Computed values

According to r2SCAN+rVV10, GaN(10-10) passivated by one OH on each outermost Ga and one H on each outermost N, after replacing 1.0 OH per nm² by Cl (0.99 nm^2 surface supercell) (remark: from a provisional projection) has an initial mean ICOHP of intact Ga–N backbonds, surface Ga later bonded to 1 added Cl of -5.52 eV and an ICOHP_avg,after of retained Ga–N back bonds for surface Ga coordinated by 1 added Cl of -5.61 eV.